Calculated properties

TiPt3Li2 (Cmmm), with the lattice vectors of TiPt3Au2 by r2SCAN => computed bandgap 0.00 eV
monoclinic ferrocene (C10H10Fe) by HSE06+D3(BJ) => computed bandgap 4.87 eV
InGa2BSb4 (P-4m2) by N12-SX => computed bandgap 0.33 eV
Ga5AlN2P4 (P3m1) by PBEsol => computed bandgap 0.00 eV
NaPbCoH6 (Cm) by optB86b-vdW => computed bandgap 1.42 eV
C4H10N2O2 (Pnma) by revPBE0 => computed bandgap 7.00 eV
GdCdAsO (P4/nmm), on the lattice of GdZnAsO by HSE06 (remark: doubtful: the k-points may have missed a band edge, or a crossing of bands) => computed bandgap 1.89 eV
MgB2GeO6 (R-3), +3% shear, axes [1-100] and [0001] by HSE06 => computed bandgap 6.63 eV
CaCdMg4Cu4 (P-1) by HSE06 => computed bandgap 0.00 eV
Ga2SSe2 (C2/m) by CAM-B3LYP => computed bandgap 3.39 eV
Y2GeCl2 (R-3m) by r²SCAN+D3(BJ) => computed bandgap 0.30 eV
Ag3GeF7 (R3m), -3% uniaxial strain along [11-20] by GW (G0W0@HSE06) => computed bandgap 3.92 eV
C5H10N2Te2 (C2/c), under an applied pressure of 4 GPa by HSE06+D3(BJ) => computed bandgap 1.80 eV
silicon(IV) iodide (I-43m) by M06-2X => computed bandgap 5.68 eV
BSe (P63/mmc) by MGGAC => computed bandgap 0.00 eV
SrMg2Sb2O8 (R-3), (0001) in-plane biaxial strain of +2.25% by r²SCAN0 => computed bandgap 4.63 eV
Ni2Ge2TeSe (P21) by HSE06 => computed bandgap 0.00 eV
CsK2InBr4 (I4/mmm), at 4 GPa by HSE06 => computed bandgap 2.72 eV
CuCoSnSe4 (Imma), biaxially strained by +3% in the (001) plane, cell otherwise fixed by HSE06 => computed bandgap 0.76 eV
C13H16Ru (P212121) by HISS => computed bandgap 4.54 eV
silver(I) tricyanomethanide (Ima2), (010) in-plane biaxial strain of +0.8% by LC-ωPBE => computed bandgap 10.03 eV
fergusonite LuNbO4 (C2/c), +4.5% biaxial strain in the (001) plane, other dimensions held by PBEsol => computed bandgap 3.69 eV
Sb2O3 (P63mc) by vdW-DF => computed bandgap 1.09 eV [experiment: Sb2O3 (senarmontite, Fd-3m): band gap 4.2 eV]
Hf2MnIn (P4/mmm) by M06-SX => computed bandgap 0.00 eV
Ni2Mo2AgCu3 (P4mm) by PBEsol => computed bandgap 0.00 eV
Zn2Hg2SSe3 (P3m1) by ωB97X => computed bandgap 5.10 eV
Sc3GaAl2N6 (Cm) by HSE06 => computed bandgap 3.49 eV
C4MnNS5 (C2/c), under an applied pressure of 1 GPa by HSE06 => computed bandgap 1.74 eV
Cr3Pd (Pm-3n) by HSE06 => computed bandgap 0.00 eV
Zr4Ni5Ag3Sn4 (P-43m) by HSE06 => computed bandgap 0.00 eV
La2Pt3Hg3 (Amm2) by LDA => computed bandgap 0.00 eV
ZnInGaSe3Te (P1), under uniaxial strain of +2.4% in the [100] direction by PBEsol+D3(BJ) => computed bandgap 1.09 eV